Computed values

Bi2O2S (I4/mmm), (101) surface, 7.3 Å film | r2SCAN+D3(BJ) | calculated smallest direct gap 2.410 eV
wurtzite InN (P63mc), (11-20) surface, 3.5 Å film | PBE | calculated smallest direct gap 1.497 eV; vs experimental value: bulk InN (P63mc): band gap = 0.7 eV (300 K, direct)